Calculated properties

At the dielectric-dependent PBE0 level, amorphous InPO4 on GaN (remark: a learned potential made the glass) shows a computed gate dielectric bandgap of 5.993 eV. According to r2SCAN with HSE06 band edges, AlN(10-10) with an YRh5 overlayer (remark: this method failed its lab check) has a barrier height ΦBn of 2.88 eV and a barrier height ΦBp of 2.73 eV.